compound	symmetry	system	method	remark	result
surface decomposition of CH₃CHCH* to CH₃CHC* + H* on the Al termination of Al₃Ti(110)	-	-	r²SCAN+rVV10//rev-vdW-DF2	the same calculation in rev-vdW-DF2 missed its lab check	activation energy (Ea) relative to the adsorbed reactant state 0.46 eV
amorphous In-Ga oxide (In:Ga = 1:1)	-	O atom (of a hydroxyl; neighbours Ga at 1.85 Å (which has 4 O), In at 2.14 Å (3 O); H at 0.992 Å; 0.99 Å from the defect) at interstitial H (charge -1; as a hydroxyl; nearest metals Ga at 2.3 Å, In at 2.5 Å, In at 2.8 Å, In at 3.1 Å and In at 3.4 Å)	HSE06 ΔSCF on r²SCAN geometries	a learned potential made the glass; metals trap two of the electrons, and in HSE06 such forms are almost never as stable as charge +1; includes a lasting rearrangement of the glass; without the cell's charged background, about 0.2 eV higher per unit of positive charge	O 1s binding energy relative to the average for oxygen in the defect-free film 0.91 eV
freestanding (001)-oriented monoclinic Hf₀.₅Zr₀.₅O₂ (P21/c) thin film with a thickness of 6 cation layers	-	Hf/Zr alternating plane by plane, εxx = εyy = +3%, unpassivated	r²SCAN+rVV10	the same calculation in HSE06 missed its lab check; the k-mesh can miss a band edge	IP (bulk VBM, average of both sides) 7.47 eV
the reaction Ta(NH)Cl3* → Ta(HCl)NCl2* on N-terminated ε-TaN(10-11)	-	-	harmonic transition-state theory on optB88-vdW//rev-vdW-DF2	the same calculation in rev-vdW-DF2 missed its lab check on barriers; no saddle, and the path may rise further	log10 k_fwd (s⁻¹) at 200 °C -5.0; log10 k_fwd (s⁻¹) at 300 °C -1.6; log10 k_fwd (s⁻¹) at 400 °C 0.7; log10(k_−1/s⁻¹), reverse step, T = 300 °C 10.6
tetragonal Ag₂CaGe₂	I4/mmm	r2SCAN-relaxed structure	PBEsol + Boltzmann transport with a constant relaxation time	the same calculation in r2SCAN missed its lab check on Hall coefficients for a constant mean free path; the mean Hall coefficient's sign depends on the scattering that is assumed	ordinary Hall coefficient for B ∥ a and ωcτ ≪ 1 at 295 K (RH < 0 for electrons) -1.00 ×10⁻¹⁰ m³/C; low-field ordinary Hall coeff. (295 K, B ∥ c, n-type negative) -0.409 ×10⁻¹⁰ m³/C; direction-averaged initial slope dρ_H/dB of the ordinary Hall resistivity at 295 K (negative if electron-like) -0.806 ×10⁻¹⁰ m³/C
orthorhombic titanium monosilicide (TiSi)	Pnma	free-standing [010] NW (diameter 0.85 nm), 14 atoms per unit cell, composition Ti₇Si₇	RPBE on rescaled r²SCAN geometries	-	largest atomic moment, m_max 1.32 μ_B; lowest site magnetic moment (largest moment taken as positive) -0.02 μ_B; net total of the atom-resolved magnetic moments (14-atom cell) 3.07 μ_B
Ru (0001), bare	-	MoCl5 adsorbed on a full inhibitor layer of acetic acid (bound by AcOH → C2H3O2* + ½ H2; 7.6 per nm²), slab cell with a surface area of 1.57 nm²	r²SCAN+rVV10	not checked against measurements; the adsorbed precursor is ionized, so this holds only at about one per cell	energy of molecular adsorption, with negative values meaning bound -1.66 eV
free pair of neutral phosphorus and tungsten atoms	-	lowest-lying state found, unrestricted orbitals	scalar-relativistic CCSD(T)	unlike r2SCAN's	net number of unpaired spins at a separation of 1.2 Å 3; net number of unpaired spins at a separation of 1.3 Å 3; net number of unpaired spins at a separation of 1.6 Å 1
zinc blende ZnSe	-	Sn substitutional on Zn	DD-RSH-CAM	-	q_max (stable charge states) 2 e; lower limit of the stable charge states 0.00 e
gaseous ReO(OH)	-	name: hydroxooxorhenium	ωB97M-V//ωB97X-D3(BJ)	the singlet is spin-contaminated, so the true gap is probably about twice this	relative electronic energy of the singlet (triplet = 0) 0.37 eV
an isolated pair of neutral V and Tl atoms	-	lowest electronic state found, classical scattering by the repulsive part of the potential, by centre-of-mass energy	scalar-relativistic r²SCAN	not checked against measurements	momentum-transport cross section for collisions at 100 eV 4.80 Å²; momentum-transport cross section for collisions at 300 eV 2.95 Å²; momentum-transport cross section for collisions at 1000 eV 1.62 Å²; momentum-transport cross section for collisions at 3000 eV 0.874 Å²
OH-terminated amorphous SiO₂ (4.1 OH nm⁻²)	-	reaction O-H* + MoO2Cl2 → O-MoO2Cl* + HCl at a full inhibitor layer of acetic acid (bound by AcOH + OH* → C2H3O2* + H2O; 3.4 per nm²), slab cell with a surface area of 1.45 nm²	r²SCAN+rVV10	one patch of a glass that a learned potential made; the slab has a lower form	Bader charge of the reacting O atom at the transition state -1.45 e; Bader charge of the reacting H atom at the transition state 0.48 e; Bader charge of the reacting Mo atom at the transition state 2.60 e; Bader charge of the reacting Cl atom at the transition state -0.50 e